With DFT-r2SCAN, we obtain for orthorhombic MnK₂Te₂ in Ibam an in-plane strain for the best simple epitaxial match to the iron (001) substrate of 23.4 %.